First-principles data

compound  space group  system  theory  remark  formation energy E_f [eV]
trigonal Sc3FeIn3Ge2  P31m  neutral antisite In on the Sc sublattice, supercell size: 27 atoms, reference: pure elements  r2SCAN  -  2.48
LaMnFeSi2  I-4m2  neutral Si-on-Mn antisite, 25-atom cell, from the pure elements  r2SCAN  doubtful: the cell may not be fully relaxed  0.49
Sc2S  P63mc  neutral Sc vacancy (site 1 of 2), 24-atom cell, Sc-rich  SevenNet-l3i5 (machine-learned potential)  -  2.07
RuCu8Al3  P3m1  neutral Al vacancy (next to 13 Cu and 1 Ru), 48-atom cell, from the pure elements  rev-vdW-DF2  doubtful: it includes the strain energy of another functional's geometry  1.82
monoclinic Mg2Au4Sn  C2/m  neutral missing Sn atom, supercell size: 42 atoms, reference: pure elements  PBEsol  doubtful  0.65
ZrMo2Se4Te2  -  neutral missing Mo atom (next to 5 Se and 1 Te) in a sheet, supercell size: 27 atoms, reference: pure elements  LDA  doubtful: it includes the strain energy of another functional's geometry  4.13
hexagonal ScRh3B4  P63/m  neutral missing Sc atom, supercell size: 32 atoms, reference: pure elements  PBEsol  -  4.73
rhombohedral Zr3NbC2N2  R-3m  neutral antisite Zr on the Nb sublattice, supercell size: 32 atoms, reference: pure elements  HSE06  doubtful: it includes the strain energy of another functional's geometry  -0.63
Cr3B2  P4/mbm  neutral B vacancy, 30-atom cell, B-rich  PET-MAD-S 1.6 (machine-learned potential)  -  1.77
tetragonal Hf4NbN5  I4/m  neutral missing N atom (next to 5 Hf and 1 Nb), supercell size: 30 atoms, reference: pure elements  SevenNet-0 (machine-learned potential)  -  2.56
monoclinic TiSi3O8  C2  neutral missing Si atom (site 1 of 2), supercell size: 24 atoms, reference: pure elements  PBEsol  -  16.34
rhombohedral YLuSc2O6  R3  neutral antisite Sc on the Lu sublattice, supercell size: 40 atoms, reference: pure elements  r2SCAN+D3(BJ)-ATM+SOC  doubtful: it includes the strain energy of another functional's geometry  0.19
Sc6RuP2  P31m  neutral H interstitial, 27-atom cell, from the pure elements  HSE06  doubtful: it includes the strain energy of another functional's geometry  -0.97
monoclinic Ti2Nb2Ge7Si  C2  neutral missing Nb atom (next to 8 Ge and 2 Si), supercell size: 24 atoms, reference: pure elements  SevenNet-l3i5 (machine-learned potential)  -  2.56
orthorhombic YWN3  Pmc21  neutral missing N atom (site 1 of 3), supercell size: 30 atoms, reference: pure elements  r2SCAN  -  2.83
MgCu2O4  Imma  neutral O vacancy (next to 3 Cu and 1 Mg), 28-atom cell, from the pure elements  SevenNet-l3i5 (machine-learned potential)  -  0.02
Ti3Te  Pm-3n  neutral Te vacancy, 32-atom cell, Ti-rich  SOGGA  doubtful: it includes the strain energy of another functional's geometry  3.32
Ga4NAs3  Amm2  neutral As vacancy (site 2 of 2), 32-atom cell, from the pure elements  LDA  doubtful: it includes the strain energy of another functional's geometry  1.74
tetragonal Ti3Mo2Pt  P4/mmm  neutral missing Ti atom (next to 4 Mo, 4 Pt and 6 Ti), supercell size: 24 atoms, reference: pure elements  r2SCAN  -  3.49
monoclinic Mg2Cd3SSe4  Cm  neutral S self-interstitial, supercell size: 30 atoms, reference: pure elements  PBEsol  -  0.86
tetragonal EuCd11  I41/amd  neutral Cd self-interstitial, in the cadmium-rich limit, using a cell of 24 atoms  PBEsol  -  1.50
Sr2Pt3PdAl4  P-4m2  neutral Al-on-Pt antisite (4-fold site), 30-atom cell, from the pure elements  r2SCAN+D3(BJ)  -  2.09
tetragonal La2AuCu2  P4/mbm  neutral missing Cu atom, supercell size: 30 atoms, reference: pure elements  r2SCAN  -  0.14
orthorhombic Ca3Pt2Rh2Ge4  Immm  neutral antisite Pt on the Rh sublattice, supercell size: 33 atoms, reference: pure elements  r2SCAN+D3(BJ)-ATM  doubtful: it includes the strain energy of another functional's geometry  -0.02